1. rock-salt ZrN (Fm$\bar{3}$m), (0 0 1) slab, 11.4 Å thick film: DFT (r2SCAN) work function 2.2 eV [expt.: ZrN (Fm-3m): work function = 3.9 eV]
2. MoFeGa (I4mm), (1 0 0) slab, 4.3 Å thick film: DFT (PBEsol) (remark: doubtful) work function 4.2 eV
3. CuP$_{2}$ (P2$_{1}$/c), (0 0 1) slab, 10.5 Å thick film: PBE+D3(BJ) work function 5.3 eV
4. FeB-type TiSi (Pnma), (100) surface, 16.1 Å film: DFT (PBE) work function 2.9 eV